First-principles data

At the DFT-r2SCAN level, Ni substituting for Co in Co2B (I4/mcm) (1 in 16) shows a density of states within about 0.4 eV of the Fermi level of 0.670 states/eV per atom, a spin polarisation near the Fermi level of -60.84 %, a net spin moment of the cell of 20.42 μB and a largest spin moment on one atom of 1.512 μB.
According to optB88-vdW, Si substituting for Ge in SrCuPtGe2 (I-4m2) (1 in 10) has a density of states within about 0.4 eV of the Fermi level of 0.455 states/eV per atom.
At the DFT-HSE06 level, the neutral vanadium vacancy (Vac_V) in monoclinic C2Ti2V (C2/m, no. 12) (30-atom cell) (remark: doubtful: the average over energy may be far from the value at the Fermi level itself, and can even change the other way) shows a density of states within about 0.4 eV of the Fermi level of 0.366 states/eV per atom.
At the HISS level, hexagonal HfTe2 (P6_3mc, no. 186) (remark: doubtful) shows a density of states within about 0.4 eV of the Fermi level of 0.086 states/eV per atom.
At the r2SCAN+rVV10 level, hexagonal HfNi6Ta (P-6m2, no. 187) shows a density of states within about 0.4 eV of the Fermi level of 0.430 states/eV per atom.
At the DFT-HSE06 level, hexagonal As2FeZr6 (P-62m, no. 189) shows a density of states within about 0.4 eV of the Fermi level of 0.647 states/eV per atom, a shear modulus (Hill average) of 84.19 GPa, a Young's modulus (Hill average) of 208.7 GPa, an elastic constant C11 of 239.4 GPa, an elastic constant C12 of 88.22 GPa and an elastic constant C13 of 80.44 GPa.
At the DFT-HSE06 level, LiZrMn2Se6 (P-3m1) shows a density of states within about 0.4 eV of the Fermi level of 0.238 states/eV per atom, a spin polarisation near the Fermi level of 96.16 % and a largest spin moment on one atom of 4.054 μB.
At the DFT (LDA) level, orthorhombic Nb2ReSe8W (Pmm2, no. 25) shows a density of states within about 0.4 eV of the Fermi level of 0.508 states/eV per atom and a largest spin moment on one atom of 0.001 μB.